Simulation summary

With DFT-r2SCAN, we obtain for a Sn_Mg center in Heusler InNi2Mg (Fm-3m) (1 in 8) a unit-cell edge length a of 6.138 Å, a ⟨d⟩ from the doped site to its 8 NNs of 2.613 Å and an atomic volume change ΔΩ/Ω_0 of 0.987 %.
With PET-OMat-S (machine-learned potential), we obtain for HfNi2Si2 (P4/nmm) a B_0 of 171 GPa.